Calculated properties

Calculations on a complex of an aluminum atom occupying a silicon lattice site and a fluorine atom occupying an oxygen lattice site in alpha-quartz SiO2 (charge +1, spin 1/2, about C1 symmetry, nucleus: Si with 4 O at 1.60 to 1.63 Å, 3.65 Å from the atom with the most spin) with HSE (remark: HSE06, which gave the structure, may spread the hole too far; the isotropic part lacks core polarization) yield a ²⁹Si HFC A_xx (principal value of smallest magnitude) of 12.7 MHz, an intermediate-magnitude principal value of the ²⁹Si hyperfine tensor of 13.9 MHz and a ²⁹Si principal hyperfine coupling constant of largest magnitude of 14.2 MHz.
With HSE, we obtain for a complex of a silicon vacancy and the lithium interstitial in Si (charge +1, spin 1, about Cs symmetry, nucleus: Si with 4 Si at 2.35 to 2.36 Å, 3.66 Å from the atom with the most spin, mean of 2 alike) (remark: the isotropic part lacks core polarization) a ²⁹Si HFC A_xx (principal value of smallest magnitude) of -6.49 MHz, an intermediate-magnitude principal value of the ²⁹Si hyperfine tensor of -6.78 MHz and a ²⁹Si principal hyperfine coupling constant of largest magnitude of -14.0 MHz.
With HSE, we obtain for a complex of a phosphorus atom occupying a silicon lattice site and a silicon monovacancy in 4H-SiC (4H polytype, charge -2, spin 1/2, on the hexagonal site of Si and the quasi-cubic site of Si, about C1 symmetry, nucleus: Si with 4 C at 1.83 to 1.91 Å, 1.83 Å from the atom with the most spin, the lower in isotropic coupling's size of 2 such) (remark: the isotropic part lacks core polarization) a ²⁹Si HFC A_xx (principal value of smallest magnitude) of 30.1 MHz, an intermediate-magnitude principal value of the ²⁹Si hyperfine tensor of 30.2 MHz and a ²⁹Si principal hyperfine coupling constant of largest magnitude of 32.1 MHz.
Calculations on a complex of a carbon atom occupying a nitrogen lattice site and an oxygen monovacancy in Si2N2O [Cmc21, #36] (charge 0, spin 1/2, about C1 symmetry, nucleus: Si with 1 O at 1.63 Å and 3 N at 1.71 to 1.73 Å, 4.43 Å from the atom with the most spin) with HSE (remark: the isotropic part lacks core polarization) yield a ²⁹Si HFC A_xx (principal value of smallest magnitude) of -5.77 MHz, an intermediate-magnitude principal value of the ²⁹Si hyperfine tensor of -5.87 MHz and a ²⁹Si principal hyperfine coupling constant of largest magnitude of -7.79 MHz.
Calculations on a zinc atom occupying a silicon lattice site in beta-Si3N4 (charge -1, spin 1/2, about Cs symmetry, nucleus: Si with 4 N at 1.65 to 1.77 Å, 3.5 Å from the atom with the most spin, mean of 2 alike) with HSE (remark: the isotropic part lacks core polarization) yield a ²⁹Si HFC A_xx (principal value of smallest magnitude) of 2.95 MHz, an intermediate-magnitude principal value of the ²⁹Si hyperfine tensor of 4.06 MHz and a ²⁹Si principal hyperfine coupling constant of largest magnitude of 4.19 MHz.
Calculations on a vacancy of Ge next to a vacancy of Si in zinc-blende SiGe [F-43m] (an ordered alloy, charge +1, spin 1/2, about Cs symmetry, nucleus: Si with 3 Ge at 2.42 to 2.54 Å, 3.65 Å from the atom with the most spin, mean of 2 alike) with HSE (remark: the isotropic part lacks core polarization) yield a ²⁹Si HFC A_xx (principal value of smallest magnitude) of -28.6 MHz, an intermediate-magnitude principal value of the ²⁹Si hyperfine tensor of -31.7 MHz and a ²⁹Si principal hyperfine coupling constant of largest magnitude of -35.3 MHz.